First-principles data

Formula; Space group; System; Theory; Remark; ΔE_sub [eV]
Ti3Sn; Pm-3m; Cu substituting for Sn, 1 in 8; r2SCAN meta-GGA; -; 1.29
monoclinic Cd2HgSe2Te; Cm; point defect As_Se (site 3 of 4), 1 in 12; r2SCAN+D3(BJ)+SOC; doubtful: it includes the strain energy of another functional's geometry; 1.73
Ba3AlO5; I4/mcm; Pb substituting for Al, 1 in 8; vdW-DF-cx; doubtful: it includes the strain energy of another functional's geometry; 5.47
La9In3N2; P-3m1; Sn substituting for In (site 2 of 2), 1 in 6; DFT (PBEsol); -; -0.74